r2SCAN gives a (210)-oriented IrLaSi surface (P213, No. 198) a vacuum work function of 3.50 eV.